{"compound": "chalcopyrite CuBSe2", "space_group": "I-42d", "system": "(110) surface, 5.6 Å film", "method": "LDA", "electron affinity [eV]": 4.6}
{"compound": "indium mercury telluride (In6HgTe4)", "space_group": "P-1, triclinic", "system": "(110) surface plane, 4.0 Å thick film", "method": "r2SCAN", "electron affinity [eV]": 4.1}
{"compound": "niobium gallium fluoride (NbGaF6)", "space_group": "Fm-3m, cubic", "system": "(001) surface plane, 4.5 Å thick film", "method": "PBEsol", "electron affinity [eV]": 4.2}
{"compound": "hexagonal La2O2S(11-20) surface", "system": "6.0 Å thick film", "method": "HSE06@PBE", "electron affinity [eV]": 1.3}
{"compound": "Mg5S4Se(100) surface", "space_group": "I4/mmm, tetragonal", "system": "7.4 Å thick film", "method": "HSE06", "electron affinity [eV]": 3.1}
{"compound": "SnSiGe2(110) surface", "space_group": "Imm2, orthorhombic", "system": "11.8 Å film with H-terminated surfaces", "method": "TASK", "electron affinity [eV]": 3.0}
{"compound": "KScSeTe(11-20) surface", "space_group": "R3m, rhombohedral", "system": "6.1 Å thick film", "method": "LDA", "electron affinity [eV]": 3.5}
{"compound": "TlMnAsI6(11-20) surface", "space_group": "P312, trigonal", "system": "3.7 Å thick film", "method": "GAM", "electron affinity [eV]": 4.1}